First-principles data

| Formula | Space group | System | Method | Result |
|---|---|---|---|---|
| B4BiAsSb2 | Amm2 | +1.6% biaxial strain in the (001) plane | HSE06 hybrid DFT | calculated lowest direct band-gap energy E$_{dir}$ 0.882 eV; median energy of optical excitations 5.433 eV; E(ε) − E(0) 6.213 meV per atom; ⟨σ$_{∥}$⟩ (tension positive) 3.523 GPa |
| KCuH$_{3}$ | I4/mmm, tetragonal | on the lattice of KAuH3 | HSE06 hybrid DFT | calculated lowest direct band-gap energy E$_{dir}$ 2.424 eV |
| BeHg$_{3}$Se$_{3}$Te | Amm2, orthorhombic | - | HSE06 hybrid DFT | calculated lowest direct band-gap energy E$_{dir}$ 0.316 eV; hole eff. mass (directional harmonic avg.) 0.106 m_e |
| Pb3GeO5 | P-43m | - | r2SCAN meta-GGA | calculated lowest direct band-gap energy E$_{dir}$ 1.978 eV |